Simulation summary

DFT-LDA predicts that an ultrathin sheet of rhombohedral Sb₂SeTe₂ in R3m (1 layer) has a cleavage energy of 0.36 J/m2.
rVV10 gives an ultrathin sheet of monoclinic NbSnS₃Se in Cm (1 layer) a cleavage energy of 0.37 J/m2.
rev-vdW-DF2 predicts that an ultrathin sheet of triclinic H₅As₃O₁₀ in P1̄ (2 layers) has a cleavage energy of 0.60 J/m2.
PET-OMat-S+D3(BJ) (machine-learned potential) gives an ultrathin sheet of rhombohedral MnBi₂Te₄ in R3̄m (1 layer) a cleavage energy of 0.41 J/m2.
PET-OMAD-S+D3(BJ) (machine-learned potential) predicts that a sheet of 3R-MoS2 in R3m (1 layer) has a cleavage energy of 0.89 J/m2.
DFT-LDA gives an ultrathin sheet of rhombohedral SnBiSbTe₄ in R3m (2 layers) a cleavage energy of 0.36 J/m2.
rev-vdW-DF2 predicts that an ultrathin sheet of trigonal ZrOS in P3m1 (2 layers) has a cleavage energy of 0.60 J/m2.
DFT-LDA gives an ultrathin sheet of trigonal ZrTe₂ in P3̄m1 (1 layer) a cleavage energy of 0.36 J/m2.
PBE+D3(BJ) gives an ultrathin sheet of rhombohedral Ge₂RhVTe₆ in R3 (1 layer) a cleavage energy of 0.49 J/m2.
rev-vdW-DF2 predicts that an ultrathin sheet of monoclinic HfSnS₄ in P2/m (1 layer) has a cleavage energy of 0.30 J/m2.
r²SCAN+D3(BJ) predicts that an ultrathin sheet of hexagonal ordered InSe₀.₅S₀.₅ in P6₃mc (2 layers) has a cleavage energy of 0.26 J/m2.
PET-OMAD-S+D3(BJ) (machine-learned potential) gives a sheet of ZnSe in P4/nmm (4 layers) a cleavage energy of 0.64 J/m2.
rev-vdW-DF2 gives an ultrathin sheet of monoclinic LiNH₂O₃ in P2₁/c (2 layers) a cleavage energy of 0.62 J/m2.
optB88-vdW predicts that an ultrathin sheet of P-Cu₂WS₄ (1 layer) has a cleavage energy of 0.35 J/m2.
PBE+D3(BJ) predicts that a sheet of 1T-HfSe2 in P-3m1 (4 layers) has a cleavage energy of 0.48 J/m2.
PBE+D3(BJ) gives a sheet of Hf3S4Se2 in Cm (2 layers) a cleavage energy of 0.43 J/m2.
DFT-LDA gives a sheet of CuSbPCl in P3m1 (2 layers) a cleavage energy of 0.54 J/m2.
PBE+D3(BJ) predicts that an ultrathin sheet of monoclinic In₃Ga₃Se₄Te₂ in Cm (2 layers) has a cleavage energy of 0.32 J/m2.
PBE+D3(BJ) gives a sheet of HfSnSe4 in P2/m (1 layer) a cleavage energy of 0.37 J/m2.
PBE+D3(BJ) predicts that an ultrathin sheet of monoclinic HfSSe in P2₁/m (2 layers) has a cleavage energy of 0.41 J/m2.
DFT-LDA predicts that an ultrathin sheet of beta-GaS (1 layer) has a cleavage energy of 0.14 J/m2.
DFT-LDA predicts that an ultrathin sheet of alpha-TiNI in Pmmn (1 layer) has a cleavage energy of 0.15 J/m2.
PBE+D3(BJ) predicts that an ultrathin sheet of trigonal ReSSe in P3̄m1 (1 layer) has a cleavage energy of 0.64 J/m2.
rev-vdW-DF2 gives an ultrathin sheet of monoclinic ordered Hf₀.₇₅Zr₀.₂₅Se₂ in C2/m (2 layers) a cleavage energy of 0.34 J/m2.